When CdZnTeSe in R3m is calculated with HSE06+D3, the V/N is 28 Å^3/atom.